DFT results

With ωB97X-D3(BJ), we obtain for gaseous Ti(CH3)4 an electric dipole moment of 0.00 D. Calculations on gaseous RhH2I(PF3)3 with ωB97X-D3(BJ) yield an electric dipole moment of 3.09 D. With rev-vdW-DF2, we obtain for gaseous Fe2(C2H4OSe2)(CO)6 (C2H4OSe2 has SMILES [Se-]COC[Se-]) (from the crystal with space group P21, 2 formula units per primitive cell, an ordered model of a disordered crystal) an electric dipole moment of 4.38 D, a minimum harmonic wave number of 25 cm^-1, a mean Fe–C bond distance of 1.769 Å, a mean Fe–Se bond distance of 2.384 Å and an average bridged Fe–Fe distance of 2.558 Å. Calculations on gaseous MoClI4 with ωB97X-D3(BJ) yield an electric dipole moment of 0.85 D. With rev-vdW-DF2, we obtain for gaseous Ga2(CH2SiMe3)4(OiPr)2 (CH2SiMe3 has SMILES C[Si](C)(C)[CH2-]) (from the crystal with space group P-1, 2 formula units per primitive cell, hypothetical packing copied from the In analogue) an electric dipole moment of 0.94 D, a mean Ga–O bond distance of 1.990 Å and a mean Ga–C bond distance of 1.981 Å. Calculations on gaseous Ta(hmds)(CH2tBu)2(C3H9NSi) (CH2tBu has SMILES CC(C)(C)[CH2-], C3H9NSi has SMILES C[Si](C)(C)[N-2]) (from the crystalline phase in P-1 with Z<sub>prim</sub> = 4) with rev-vdW-DF2 yield an electric dipole moment of 2.01 D, a mean Ta–N bond distance of 1.897 Å and a mean Ta–C bond distance of 2.175 Å. With ωB97X-D3(BJ), we obtain for gaseous Pt(CH3N(CH3)NH)(CH3)(cod) (cod: 1,5-cyclooctadiene) an electric dipole moment of 2.69 D. With ωB97M-V without VV10//ωB97X-D3(BJ), we obtain for gaseous InCl2(hmds) (name: (bis(trimethylsilyl)amido)dichloroindium) an electric dipole moment of 3.39 D.